First-principles data

Calculations on ZnAl2GeN4 (P-42m) with r²SCAN yield a shear modulus of 118 GPa and a Young's modulus of 297 GPa. With r²SCAN, we obtain for Sr6Pb2O (Fm-3m) a shear modulus of 28 GPa and a Young's modulus of 65 GPa. With PBEsol, we obtain for defect chalcopyrite zinc indium telluride a shear modulus of 17 GPa and a Young's modulus of 42 GPa. Calculations on ordered InAs0.75P0.25 (Pmm2) with r²SCAN+rVV10 yield a shear modulus of 30 GPa and a Young's modulus of 77 GPa. Calculations on LiMg7Sn3VO16 (P2) with r²SCAN yield a shear modulus of 67 GPa and a Young's modulus of 172 GPa. Calculations on HfZrTiSi4SbSe (Amm2) with r²SCAN yield a shear modulus of 87 GPa and a Young's modulus of 206 GPa. With r²SCAN, we obtain for PtGaSn (F-43m) a shear modulus of 28 GPa and a Young's modulus of 78 GPa. With r²SCAN+rVV10, we obtain for CsAlTiO4 (Pna21) a shear modulus of 21 GPa and a Young's modulus of 53 GPa. Calculations on Rb8PbBr7 (P-43m) with r²SCAN+rVV10 yield a shear modulus of 7 GPa and a Young's modulus of 17 GPa. Calculations on YCuMgS3 (Pnma) with r²SCAN yield a shear modulus of 34 GPa and a Young's modulus of 89 GPa. Calculations on β-cadmium oxalate with r²SCAN+rVV10 yield a shear modulus of 29 GPa and a Young's modulus of 75 GPa. Calculations on FeNi3 (Cmmm) with r²SCAN yield a shear modulus of 98 GPa and a Young's modulus of 254 GPa.